DFT results

Q: What does r2SCAN+rVV10 give for an m-HfO$_{2}$ (110) slab in vacuum (P21/c, 8 cation layers) (with 3 × (O added as a peroxide) on each face per 38 Å² cell) (remark: not checked against measurements)?
A: The mean bond length of peroxide O bound to 3 cations (at the surface) is 2.25 Å and the mean Bader charge of peroxide O bound to 3 cations (at the surface) is -0.75 e.

Q: What does r2SCAN+rVV10 give for a free-standing (111) slab of polar orthorhombic (Pca21) Hf$_{0.5}$Zr$_{0.5}$O$_{2}$ with 5 cation layers (polar axis c, Hf and Zr in alternate planes, with 4 × (O added as a peroxide) on each face per 45 Å² cell) (remark: not checked against measurements)?
A: The mean bond length of peroxide O bound to 3 cations (at the polarization's positive face) is 2.26 Å and the mean Bader charge of peroxide O bound to 3 cations (at the polarization's positive face) is -0.71 e.